Calculated properties

## CdPbCaO2Cl2 in Cm, No. 8
r²SCAN+rVV10 results
volume per atom: 20.3 A^3/atom

## Ba3SeO6 in R-3, No. 148
GGA-PBEsol results
total (electronic + ionic) dielectric constant: 19.4

## CdI2-type SiS2 in P-3m1
HSE results
computed band gap: 2.23 eV

## HfAl2PbSe6 in R-3, No. 148
MACE-MPA-0+D3(BJ) (machine-learned potential) results
E_form: -0.88 eV/atom

## Hf2ZrGa3 in Cmmm
PET-OMat-S (machine-learned potential) results
bulk modulus B: 109 GPa

## Zr2TaSe6 in P-3m1, No. 164
optB88-vdW results
electronic DOS in a window of about ±0.2 eV centered on the Fermi energy: 0.342 states/eV per atom

## Zn2Hg2CdTe5 in R3m, No. 160, lattice parameters set to MgHg2Zn2Te5 values
PET-MAD-S 1.6 (machine-learned potential) results
remark: without LO-TO splitting
maximum zone-center phonon frequency (no LO-TO splitting): 190 1/cm

## CdCaSrS3 in C2/c, No. 15, lattice parameters set to SrCaMgS3 values
GGA-PBEsol results
lowest optical-branch frequency at the BZ center (negative for an imaginary mode): 35.02 1/cm
mean electronic dielectric constant ε∞: 6.179
static refractive index n(0) averaged over directions: 2.486

## TaSn2Se4Te2 in C2/m, No. 12, (001) biaxial strain, ε = -1%
r²SCAN+D3(BJ) results
volume per atom: 27.3 A^3/atom

## HfCuNi3Zn in R3m
PET-OMat-S (machine-learned potential) results
volume per atom: 13.0 A^3/atom

## ordered Sn0.5Si0.5O2 in Cmmm, No. 65, (010) biaxial strain, ε∥ = +3%, ε⊥ = 0
r²SCAN results
elastic strain energy: 38.99 meV atom⁻¹
avg. in-plane stress (+ = tension): 20.09 GPa

## GaAl3Mn4Ge4 in I4mm, No. 107
AM05 results
electronic DOS in a window of about ±0.4 eV centered on the Fermi energy: 0.594 states/eV per atom
degree of spin polarisation around EF: -41.70 %
largest atomic spin magnetic moment: 1.680 μB

## NiPtAl2 in Fm-3m
EAM (force field) results
lowest optical-branch frequency at the BZ center (negative for an imaginary mode): 128.0 1/cm

## Ca2La4CoNi3 in Cm, +1% biaxial strain in the (001) plane
PET-OMat-S (machine-learned potential) results
volume per atom: 26.7 A^3/atom

## SnPd5P in P4/mmm, No. 123
r²SCAN results
electron-phonon resistivity at 300 K: 19.7 μΩ cm

## ordered Sn1.25Si0.75Pb in P3m1, No. 156, lattice parameters set to Sn5Ge4Si3 values
r²SCAN results
remark: without LO-TO splitting
maximum zone-center phonon frequency (no LO-TO splitting): 399 1/cm

## ZrAuIn in P-6m2
HSE results
second-order elastic constant C44: 51.54 GPa
Poisson's ratio (Voigt–Reuss–Hill average): 0.288
isotropic aggregate VP: 4.281 km s⁻¹
transverse sound velocity vt of the polycrystalline aggregate: 2.335 km s⁻¹
Debye temperature from elastic constants: 284.2 K

## Sr2GeO4 in Ama2, No. 40
GGA-PBEsol results
remark: without LO-TO splitting
maximum zone-center phonon frequency (no LO-TO splitting): 723 1/cm

## ferroelectric TaLiO3 in R3c, No. 161
r²SCAN results
remark: doubtful: two programs disagree under PBEsol
total (electronic + ionic) dielectric constant: 37.5
lab value: static permittivity 47 (LiNbO3 type, single crystal, at 1 kHz)

## Ta2C in R-3m, No. 166, lattice parameters set to Hf2C values
r²SCAN results
mean nearest-neighbor separation: 2.251 angstrom
avg. NN distance at the Ta site (3 neighbors): 2.251 angstrom

## CdPd5As in P4/mmm, No. 123, lattice parameters set to Pd5InAs values
GGA-PBEsol results
electron-phonon resistivity at 300 K: 8.8 μΩ cm

## La4AsPBr4 in C2/m
rVV10 results
remark: without LO-TO splitting
maximum zone-center phonon frequency (no LO-TO splitting): 256 1/cm

## HfCuAgSe3 in Cmcm, No. 63, lattice parameters set to InCuHfSe3 values
GGA-PBEsol results
mean nearest-neighbor separation: 2.531 angstrom
avg. NN distance at the Ag site (12 neighbors): 3.191 angstrom

## WNi4Cu in F-43m
GGA-PBEsol results
bulk modulus B: 252 GPa